First-principles data

Q: What does r2SCAN+rVV10 give for the 121Sb Mössbauer parameters of Sb₂CNS₃F₁₁ (P1̄)?
A: The mean isomer shift against InSb is 9.63 mm/s.

Q: What does r2SCAN+rVV10 give for the 121Sb Mössbauer parameters of Y₅Sb₄ (P6₃/mcm)?
A: The mean isomer shift against InSb is 1.23 mm/s.

Q: What does r2SCAN+rVV10 give for the 121Sb Mössbauer parameters of SrMnSb₂ (P4/nmm)?
A: The mean isomer shift against InSb is 0.05 mm/s.

Task: estimate the r2SCAN+rVV10 result for the 121Sb Mössbauer parameters of La₄BiSb₂P (P2/m).
Answer: mean isomer shift against InSb 1.02 mm/s

Task: estimate the r²SCAN result for the 121Sb Mössbauer spectrum of Pd12InSb3 (P4/mmm).
Answer: mean isomer shift against InSb 0.47 mm/s

Q: What does r2SCAN+rVV10 give for the 121Sb Mössbauer parameters of La₄Sb₂AsTe (P2/m)?
A: The mean isomer shift against InSb is 1.11 mm/s.

Task: estimate the r2SCAN+rVV10 result for the 121Sb Mössbauer parameters of Rb₂TlSb₂ (C2/m).
Answer: mean isomer shift against InSb -0.67 mm/s

Task: estimate the r2SCAN+rVV10 result for the 121Sb Mössbauer parameters of Sb₂Te₂Se (R3m).
Answer: mean isomer shift against InSb -6.40 mm/s

Q: What does r2SCAN+rVV10 give for the 121Sb Mössbauer parameters of BaCaCuSb₂ (Cmc2₁)?
A: The mean isomer shift against InSb is 0.92 mm/s.

Q: What does r²SCAN give for the 121Sb Mössbauer spectrum of HfTiCo2Sb2 (Pm)?
A: The mean isomer shift against InSb is 3.05 mm/s.

Q: What does r2SCAN+rVV10 give for the 121Sb Mössbauer parameters of NaSr₂Cd₂Sb₃ (Pnma)?
A: The mean isomer shift against InSb is 0.86 mm/s.

Task: estimate the r2SCAN+rVV10 result for the 121Sb Mössbauer spectrum of Ca3Ga2Sb4 (Pnnm).
Answer: mean isomer shift against InSb 0.83 mm/s

Task: estimate the r²SCAN result for the 121Sb Mössbauer parameters of Ti₂NiRhSb₂ (R3m).
Answer: mean isomer shift against InSb 2.70 mm/s

Task: estimate the r2SCAN+rVV10 result for the 121Sb Mössbauer parameters of La₈SnSb₅ (I4̄).
Answer: mean isomer shift against InSb 1.26 mm/s

Q: What does r2SCAN+rVV10 give for the 121Sb Mössbauer spectrum of Sn8Sb3 (R-3m)?
A: The mean isomer shift against InSb is -1.28 mm/s.

Q: What does r2SCAN+rVV10 give for the 121Sb Mössbauer parameters of La₄Zn₃Sb₈ (I4̄2m)?
A: The mean isomer shift against InSb is -0.06 mm/s.

Task: estimate the r²SCAN result for the 121Sb Mössbauer spectrum of NaLiSb2S4 (C2).
Answer: mean isomer shift against InSb -5.19 mm/s

Q: What does r2SCAN+rVV10 give for the 121Sb Mössbauer parameters of BiSb₇Te₁₂ (C2/m)?
A: The mean isomer shift against InSb is -6.13 mm/s.

Q: What does r²SCAN give for the 121Sb Mössbauer parameters of Ca₃SbO₆ (R3̄)?
A: The mean isomer shift against InSb is 8.32 mm/s.

Q: What does r2SCAN+rVV10 give for the 121Sb Mössbauer parameters of La₄BiSb₂Te (P2/m)?
A: The mean isomer shift against InSb is 1.15 mm/s.

Task: estimate the r²SCAN result for the 121Sb Mössbauer spectrum of NiCoSb2S2 (P21).
Answer: mean isomer shift against InSb -1.77 mm/s

Q: What does r2SCAN+rVV10 give for the 121Sb Mössbauer parameters of CaPdSb₂ (Cmcm)?
A: The mean isomer shift against InSb is -0.57 mm/s.

Q: What does r2SCAN+rVV10 give for the 121Sb Mössbauer parameters of La₈Sb₅Te (I4̄)?
A: The mean isomer shift against InSb is 1.31 mm/s.

Q: What does r²SCAN give for the 121Sb Mössbauer parameters of SrPd₆Sb₄ (P6̄m2)?
A: The mean isomer shift against InSb is 0.85 mm/s.